First-principles data

crystal & space group & system & functional & remark & result \\
\hline
ZrSHCl & R3m & - & HSE06+D3 & - & electron band mass 0.95 m_0 \\
Zr$_5$S$_8$ & R-3m & point defect Te$_\text{S}$ (4-fold site), on 1 of 32 sublattice sites & DFT-HSE06 & doubtful: the cells may differ in a second way, such as a distortion that only some of them made, so their differences needn't come from the stated change & energy of substitution 1.20 eV \\